Computed values

At the r2SCAN with HSE06 band edges + a polaron self-interaction correction level, substitutional lanthanum on the scandium site in cubic Sc2O3 (Ia-3, No. 206) (Wyckoff 8a site, 6-fold coordinated by O, mean neighbour distance 2.12 Å) (remark: less sure for a partly filled d or f shell; the host's gap may be too narrow) shows a (+1/0) donor level above the valence band of 0.68 eV and a (+1/0) donor level below the conduction band of 5.01 eV.
According to PBEsol ΔSCF on HSE06 geometries, an Al atom (bonded to 4 O at 1.74 to 1.75 Å; 5.6 Å into the amorphous Al2O3 from the interface) in a stack of HfO2 on Al2O3 (both amorphous) (remark: atoms' shifts narrowly missed their lab check; one small model of the interface; the frozen core made Al's shifts 12% off in test molecules) has an Al 2p chemical shift from the average binding energy in the bulk-like region of the amorphous Al2O3 of -0.24 eV, an initial-state shift ΔEB of the Al 2p level relative to its mean in the interior of the amorphous Al2O3 of -0.29 eV and a final-state term of ΔEB(Al 2p) relative to the mean line inside the a-Al2O3 of 0.05 eV.